Calculated properties

Compound; Symmetry; System; Functional; Remark; Result
amorphous Al2O3/amorphous SiO2 heterostructure; -; "O atom (bonded to 3 Al at 1.74 to 1.84 Å; 2.1 Å from the defect's centre; 1.8 Å into the amorphous Al2O3 from the interface) at an O vacancy (charge 0; 0.5 Å into the amorphous Al2O3 from the interface) in a stack"; PBEsol ΔSCF on HSE06 geometries; "atoms' shifts narrowly missed their lab check; one small model of the interface"; "O 1s core-level shift (CLS) referenced to the same atom in the defect-free cell -0.34 eV; O 1s core-level shift in the initial-state approximation, with respect to the same atom in the absence of the defect -0.17 eV; final-state (screening) contribution to the O 1s binding energy shift relative to the same atom in the defect-free structure -0.17 eV"
amorphous phase of In-Ga-Zn-O with 5:1:6 cation stoichiometry; -; "O atom (neighbours Zn at 1.94 Å (which has 4 O), Zn at 2.00 Å (4 O), In at 2.11 Å (4 O), In at 2.11 Å (6 O); 2.87 Å from the defect) at an O vacancy holding two H (charge 0; as two H on metals; the missing O was bonded to 1 In and 2 Zn; nearest metals Zn at 1.9 Å, In at 2.1 Å, Zn at 2.1 Å, Zn at 2.8 Å and Zn at 3.0 Å)"; HSE06 ΔSCF on r²SCAN geometries; "not checked against measurements; a learned potential made the glass; includes a lasting rearrangement of the glass"; O 1s core-level binding energy shift relative to the O average in the defect-free film -0.23 eV
a-Al2O3/bixbyite In2O3(001); -; "O atom (bonded to 3 Al at 1.73 to 1.90 Å; 2.2 Å from the defect's centre; 2.4 Å into the amorphous Al2O3 from the interface) at an O vacancy (charge 0; 1.9 Å into the amorphous Al2O3 from the interface) in a stack"; r²SCAN ΔSCF on HSE06 geometries; "atoms' shifts narrowly missed their lab check; one small model of the interface; includes this model's interface dipole"; core-level O 1s binding-energy shift (relative to the mean line inside the bixbyite In2O3 without the defect) 0.83 eV
orthorhombic Hf0.5Zr0.5O2(100)/amorphous SiO2 stack; -; "O atom (bonded to 2 Hf at 2.06 to 2.36 Å and 2 Zr at 2.14 to 2.28 Å; 2.4 Å from the defect's centre; 5.4 Å into the orthorhombic Hf0.5Zr0.5O2 from the interface) at an O vacancy (charge +1; spin moment 1 μB; 4.5 Å into the orthorhombic Hf0.5Zr0.5O2 from the interface) in a stack"; r²SCAN ΔSCF on HSE06 geometries; "atoms' shifts narrowly missed their lab check; one small model of the interface; the alloy is an ordered stand-in; the mean of any spin-split line"; ΔEB(O 1s) relative to the mean defect-free o-Hf0.5Zr0.5O2 line 0.38 eV
amorphous Al2O3/amorphous InGaZnO4 heterostructure; -; "O atom (bonded to 3 Al at 1.80 to 1.90 Å; 2.8 Å from the defect's centre; 1.0 Å into the amorphous Al2O3 from the interface) at an O vacancy with added F (charge +1; 0.9 Å into the amorphous Al2O3 from the interface) in a stack"; r²SCAN ΔSCF on HSE06 geometries; "atoms' shifts narrowly missed their lab check; one small model of the interface; includes a wider rearrangement of the stack; atoms move off their sites"; O 1s core-level shift (CLS) referenced to the same atom in the defect-free cell 1.65 eV
amorphous ZrO2/amorphous Al2O3 heterostructure; -; "O atom (bonded to 2 Al at 1.79 to 1.98 Å and 1 Zr at 2.04 Å; 4.8 Å from the defect's centre; 0.2 Å into the amorphous Al2O3 from the interface) at an O vacancy (charge 0; 0.9 Å into the amorphous Al2O3 from the interface) in a stack"; PBEsol ΔSCF on HSE06 geometries; "atoms' shifts narrowly missed their lab check; one small model of the interface; includes a wider rearrangement of the stack; includes this model's interface dipole"; "O 1s BE shift (reference: mean peak position inside the amorphous ZrO2, defect absent) 0.31 eV; O 1s initial-state shift with respect to the average binding energy in the interior of the amorphous ZrO2 without the defect -0.26 eV; final-state contribution to the O 1s core-level shift relative to the mean line inside defect-free amorphous ZrO2 0.57 eV"
TiN(001)–monoclinic HfO2(010)–TiN(001) sandwich structure; -; "added O atom (bonded to 6 Ti at 2.18 to 2.21 Å; 4.2 Å into the electrode from the electrode's outer plane) at O on N's site (4.2 Å into the electrode from the electrode's outer plane) in a stack"; PBEsol ΔSCF on r²SCAN geometries; "atoms' shifts narrowly missed their lab check; one small model of the interface; the stack has a lower, rebuilt form; the shift's zero is unsure by a few tenths of an eV; includes this model's interface dipole"; "O 1s CLS vs. the average BE 3–5.5 Å from the metal in defect-free m-HfO2(010) 0.07 eV; O 1s initial-state BE shift relative to the average for atoms between 3 and 5.5 Å from the metal in pristine monoclinic HfO2(010) 0.85 eV; final-state (screening) component of the O 1s binding-energy shift with respect to the mean peak position 3–5.5 Å from the metal in monoclinic HfO2(010) without the defect -0.78 eV"
baddeleyite-type hafnia; -; defect pair of a Mg-for-Hf substitution and an interstitial Cu atom, charge -1, atom: O with 2 Hf at 2.02 to 2.11 Å, 1 Mg at 2.10 Å and 1 Cu at 2.16 Å, 2.1 Å from the defect; PBEsol ΔSCF on r²SCAN geometries; such values missed their lab check; "O 1s BE shift referenced to the same crystallographic site in the pristine host -0.45 eV; O 1s binding energy minus its site-averaged value in the defect-free lattice -0.69 eV"
amorphous phase of In-Ga-Zn-O with 10:1:1 cation stoichiometry; -; "O atom (neighbours Zn at 1.96 Å (which has 4 O), In at 2.15 Å (5 O), In at 2.27 Å (6 O), In at 2.33 Å (6 O); 2.14 Å from the defect) at an O vacancy (charge +2; the missing O was bonded to 2 In and 2 Zn; nearest metals Zn at 2.2 Å, In at 2.3 Å, In at 2.5 Å, Zn at 2.5 Å and In at 3.4 Å)"; HSE06 ΔSCF on r²SCAN geometries; "not checked against measurements; a learned potential made the glass; without the cell's charged background, about 0.2 eV higher per unit of positive charge"; O 1s core-level binding energy shift relative to the O average in the defect-free film -0.06 eV
amorphous Al2O3 on β-Ga2O3(-201); -; "O atom (bonded to 2 Al at 1.76 to 1.78 Å with an angle of 127°; 4.8 Å from the defect's centre; 1.0 Å into the amorphous Al2O3 from the interface) at an O vacancy (charge 0; 1.0 Å into the amorphous Al2O3 from the interface) in a stack"; r²SCAN ΔSCF on HSE06 geometries; "atoms' shifts narrowly missed their lab check; one small model of the interface; the glass has partly ordered; includes this model's interface dipole"; core-level O 1s binding-energy shift relative to the mean line inside the β-Ga2O3 without the defect -0.12 eV
HZO (HfZrO4); Pc; defect pair of a F-for-O substitution and a La-for-Zr substitution, polar orthorhombic phase, Hf and Zr in alternate (001) planes, charge 0, on the O site with 2 Zr at 2.04 to 2.16 Å and 1 Hf at 2.13 Å, atom: O with 2 Hf at 2.11 to 2.23 Å, 1 Zr at 2.17 Å and 1 La at 2.39 Å, 2.4 Å from the defect; HSE06 ΔSCF on r²SCAN geometries; such values missed their lab check; "O 1s BE shift referenced to the same crystallographic site in the pristine host -0.32 eV; O 1s binding energy minus its site-averaged value in the defect-free lattice -0.09 eV"
α-quartz silicon dioxide; -; defect pair of a S-for-O substitution and a Zr-for-Si substitution, charge +2, atom: O with 1 Si at 1.71 Å, 1 S at 1.78 Å and 1 Zr at 2.15 Å, 1.6 Å from the defect; HSE06 ΔSCF on r²SCAN geometries; such values missed their lab check; O 1s binding energy shift with respect to the pristine bulk 3.05 eV
amorphous phase of In-Ga-Zn-O with 2:3:1 cation stoichiometry; -; "O atom (of a hydroxyl; neighbours Ga at 1.88 Å (which has 4 O), Ga at 1.95 Å (5 O); H at 1.011 Å; 1.01 Å from the defect) at interstitial H (charge +1; as a hydroxyl; nearest metals Ga at 2.3 Å, Ga at 2.5 Å, Ga at 2.5 Å, Ga at 2.9 Å and Zn at 3.0 Å)"; r²SCAN ΔSCF; "a learned potential made the glass; includes a lasting rearrangement of the glass; without the cell's charged background, about 0.2 eV higher per unit of positive charge"; O 1s core-level binding energy shift relative to the O average in the defect-free film 1.14 eV
dimer-reconstructed Si0.5Ge0.5(100) bearing OH on Si and H on Ge in all dimers, in an alternating left-right pattern along the row; -; "O atom (in O3Ru; bonded to Ru, and to 2 Si of the surface) of reacted RuO4 (split into O2Ru (on Ge and Si), O (on Si) and O (on Ge and Si)), surface coverage 0.82 nm⁻²"; PBEsol ΔSCF on r²SCAN+rVV10 geometries; "not checked against measurements; one random arrangement of the alloy; other products may be lower"; O 1s XPS chemical shift referenced to the O atom bonded to Ru in the free RuO4 molecule -3.07 eV
monoclinic HfO2(001) between Ti3AlC(001) electrodes; -; "O atom (bonded to 4 Hf at 2.11 to 2.37 Å; 3.7 Å from the defect's centre; 4.3 Å into the monoclinic HfO2(001) from the electrode's outer plane) at H on O's site (1.6 Å into the monoclinic HfO2(001) from the electrode's outer plane) in a stack"; r²SCAN ΔSCF; "atoms' shifts narrowly missed their lab check; one small model of the interface; the stack's own moments are left out; the shift's zero is unsure by a few tenths of an eV"; O 1s CLS vs. the average BE 3–5.5 Å from the metal in defect-free m-HfO2(001) -0.05 eV
amorphous ZrO2 between TiN(001) electrodes with 5.2 more O per nm²; -; "O atom (bonded to 3 Zr at 2.07 to 2.23 Å; 0.6 Å from the defect's centre; 4.5 Å into the amorphous ZrO2 from the electrode's outer plane) at an O vacancy (3.9 Å into the amorphous ZrO2 from the electrode's outer plane) in a stack"; r²SCAN ΔSCF; "atoms' shifts narrowly missed their lab check; one small model of the interface; includes a wider rearrangement of the stack; atoms move off their sites; the defect has rebonded away from its first site; the shift's zero is unsure by a few tenths of an eV"; O 1s core-level shift relative to the mean binding energy 3 to 5.5 Å from the metal in defect-free amorphous ZrO2 0.36 eV